{"formula": "gas-phase reaction Ir(EtCp)(CO)2 + NH3 → Ir(NH2)(CO)2 + EtCpH", "xc": "CCSD(T)//PBE0-D3(BJ)", "remark": "not checked against measurements", "enthalpy of reaction at 298 K [kJ mol⁻¹]": 158.7}